First-principles data

crystal	system	functional	remark	result
hydroxylated wz-ZnO(0001) with 5.6 bridging OH per nm²	reaction O-H* + AlCl3 → O-AlCl2* + HCl (first ligand exchange), 1.08 nm² slab cell	transition-state theory on RPBE//r2SCAN+rVV10	r2SCAN+rVV10 missed its lab check on barriers; the polar slab has an unscreened field	log10 of the rate coefficient in s⁻¹ for the barrier crossing out of an intermediate at 100 °C -13.1; log10 of the rate coefficient in s⁻¹ for the barrier crossing out of an intermediate at 200 °C -7.4; log10 of the rate coefficient in s⁻¹ for the barrier crossing out of an intermediate at 300 °C -3.6; log10 of the rate coefficient in s⁻¹ for the barrier crossing out of an intermediate at 400 °C -1.0
Ru(0001) bearing 4.0 terrace Cl per nm²	etch step *RuO2 + *Cl → RuO2Cl(g) (the Ru is an adatom, and takes Cl from the terrace), lateral cell area of 1.01 nm²	r2SCAN+rVV10	not checked against measurements; a higher saddle may lie on the way; the open-shell product is less sure	max_(i<j) (E_j − E_i) along the reaction path, including desorption 5.36 eV
Al(CH3)2 adsorbed on Al/Sc-terminated Al3Sc(111)	-	optB88-vdW//rev-vdW-DF2	the same calculation in rev-vdW-DF2 missed its lab check	formation energy w.r.t. Al(s) + CH4(g) + H2(g) 0.14 eV
a-In-Ga-O (In:Ga = 2:1) containing an H_i defect	N = 180 atoms, sample 4	HSE06 (relaxed in HSE06) + transition-state theory with r2SCAN prefactors	a learned potential made the glass; the activation energy is too high, to judge by measurements	activation energy of the defect's diffusivity at charge +1, 100 to 400 °C 1.17 eV; lg(D_0 / cm² s⁻¹), charge state +1, Arrhenius fit over 100–400 °C -1.9
the reaction Ti(CH3CH(CH3)O)* → Ti* + CH3CH(CH3)O* on Si-terminated C49-TiSi2(021) (axes a < c < b)	-	r2SCAN+rVV10//rev-vdW-DF2	this method puts whole depositions too far uphill	ΔE_r (each adsorbed species calculated separately) 0.39 eV
monoclinic P21/c Hf0.25Zr0.75O2 doped with 6.25% Ge on the cation sites	fully relaxed, single Zr23Hf7Ge2O64 SQS	DFT-r2SCAN	not checked against measurements	ε_∞ (mean) 4.74
pristine (-111) facet of monoclinic-phase HfO2	ordered monolayer of the carboxylic acid C19H38O2 (R-COOH → RCOO* + H*, R = octadecyl, H* on a surface anion), 2.29 × 10¹⁴ molecules/cm², 1 per cell	optB88-vdW on rev-vdW-DF2 geometries	not checked against measurements	grafting energy per molecule from the vapour onto the ungrafted surface (favourable when negative) -4.60 eV
W_Hf defect in a free-standing 1T-HfS2 monolayer	-	rev-vdW-DF2	not checked against measurements	formation energy when neutral (from bcc W and hcp Hf) 4.23 eV
isolated neutral C–Cu diatomic system	lowest state identified, atoms colliding head-on, vs. initial relative kinetic energy	scalar-relativistic r2SCAN	not checked against measurements	distance of closest approach at 1000 eV 0.3472 Å; distance of closest approach at 3000 eV 0.2144 Å
CsCl-type NiAl(110) / N (12.1 atoms/nm²) / CsCl-type NiAl(110) stack	bottom layer named first, in-plane close-packed directions parallel	DFT-r2SCAN	an idealized interface; a lower structure may exist	Bader charge of interlayer N, averaged over atoms -2.44 e; min. N-Al interatomic distance, d_min 1.84 Å; min. N-Ni interatomic distance, d_min 1.96 Å
non-crystalline InGaZnO4 formed by cooling at 3 kelvin per picosecond	O atom (bonded to 2 In and 1 Ga at 1.82 to 2.18 Å), pristine structure from quench run 7	LAK on r2SCAN geometries	such values missed their lab check; a learned potential made the glass	NQCC C_Q for ¹⁷O 3.95 MHz
interstitial O in amorphous In-Ga-Zn oxide (In:Ga:Zn = 4:1:1)	at a site where it rests at charge 0 as a peroxide ion, with O bonded to In at 2.12 Å, Ga at 2.18 Å, and O bonded to Zn at 1.97 Å, In at 2.12 Å, Fermi level at the conduction band minimum, against ½O2	DD-PBE0	a learned potential made the glass; not checked against measurements, and a related check on crystals missed; a single hole may be bound too weakly; one site in one model; includes a lasting rearrangement of the glass; a lower form of another sort isn't counted	E^f (q = -1) -0.11 eV